Calculated properties

| compound | system | functional | remark | result |
|---|---|---|---|---|
| In<sub>2</sub>O<sub>3</sub> (Ia-3) doped on In sites at an atomic ratio Se/(Se + In) = 6.25% (1.9×10²¹ cm⁻³) | uncharged dopants in a regular array, each next to 6 oxygen atoms, r2SCAN lattice as before doping, point symmetry 1 at the dopant, SOC ignored | r²SCAN | not checked against measurements; another form is close in energy, and other methods may prefer it | theoretical band centre of the second-lowest impurity band in the band gap above the VBM 0.59 eV; theoretical E<sub>min</sub> − E<sub>VBM</sub> of the second-lowest impurity band in the gap 0.30 eV; theoretical maximum energy of the second-lowest defect band in the gap above the VBM 0.65 eV; fractional occupancy of the second-lowest impurity band within the band gap 100 %; Se-projected weight of the second-lowest impurity band within the bandgap 15 %; Se-neighbor weight of the next-to-lowest impurity band in the gap 65 % |
| 2H-WSe2 (P63/mmc) with Ru on 4.17% of the W sites (6.7×10²⁰ cm⁻³) | bulk layered crystal, periodic array of neutral dopants, at the undoped r2SCAN+rVV10 lattice, site symmetry mm2, no spin-orbit coupling | r²SCAN on r²SCAN+rVV10 geometries | not checked against measurements; another form is close in energy, and other methods may prefer it | theoretical band centre of the second-lowest impurity band in the band gap above the VBM 1.12 eV; theoretical E<sub>min</sub> − E<sub>VBM</sub> of the second-lowest impurity band in the gap 0.97 eV; theoretical maximum energy of the second-lowest defect band in the gap above the VBM 1.20 eV; fractional occupancy of the second-lowest impurity band within the band gap 0.0 %; Ru-projected weight of the second-lowest impurity band within the bandgap 25 %; Ru-neighbor weight of the next-to-lowest impurity band in the gap 13 % |